Computed values

Formula, Case, Theory, Remark, d(W–H) [angstrom], Shortest W–W bond [angstrom], Longest W-W bond distance [angstrom], d(W–C_ads) [angstrom], d(W–Mo_ads) [angstrom]
pristine W(110), "surface W atom (bonded to H and 10 W, and to C and Mo of the adsorbate; 0.1 Å above the adsorbate-free surface's top heavy atom) beside intact adsorbed Mo(C6H6)2, areal coverage of 0.88 per square nanometer", r2SCAN+rVV10, "partly dissociated, with a bond stretched by over 18%", 2.09, 2.74, 3.22, 2.45, 3.00